Simulation summary

Crystal	Space group	measured	Method	Remark	Result
NiCrSi	No. 63	-	r²SCAN	-	heat of formation -0.42 eV per atom
PdNiBa2O5	No. 2	-	r2SCAN+U	-	calculated density 5.96 g/cm³; decomposition energy (negative if stable) 36 meV atom⁻¹
FeCsO2	No. 46	-	r2SCAN+U	-	calculated density 4.93 g/cm³; decomposition energy (negative if stable) -106 meV atom⁻¹
AuCo3O6	No. 14	-	r2SCAN+U	-	maximum on-site magnetic moment 1.87 Bohr magnetons; net magnetization 0.46 T; ferromagnetic stabilization energy relative to the lowest competing magnetic order 10 meV per magnetic atom
SiO2	I41/amd	SiO2 (amorphous, vitreous silica): bulk modulus 37.4 GPa (298 K)	r²SCAN	-	bulk modulus K 252 GPa
MoBa2N3	No. 64	-	r²SCAN	-	G 33 GPa; Young's modulus (Y) 85 GPa
SmPtGeBr7	P21/m	-	r2SCAN+rVV10	-	calculated density 5.23 g/cm³; decomposition energy (negative if stable) 44 meV atom⁻¹
cubic perovskite CuLaO3	-	-	HSE06	-	calculated bandgap energy 1.56 eV
manganese monogermanide	No. 194	-	r²SCAN	-	calculated density 6.51 g/cm³; decomposition energy (negative if stable) 30 meV atom⁻¹; cohesive energy 3.68 eV per atom; electronic density of states at the Fermi level N(E_F) 0.27 per eV per atom
ZnAl2TaS6	P2/m	-	r2SCAN+rVV10	the magnetic order is undecided	magnetic moment 0.02 μB per atom
GaZnMn4(11-20)	No. 156	-	r²SCAN	-	electron work function 4.42 eV
Bi4GaZn3Y	No. 6	-	r2SCAN+rVV10	-	heat of formation -0.21 eV per atom
double perovskite SnMgLa2O6	-	-	r²SCAN	-	volume 13.0 Å^3/atom
CoGaB	Pmma	-	r²SCAN	-	volume 11.1 Å^3/atom
Ni2AlO4	P4332	-	r²SCAN	-	magnetic moment 0.43 μB per atom
AlNi2BiO6	No. 165	-	r2SCAN+U+rVV10	-	heat of formation -1.68 eV per atom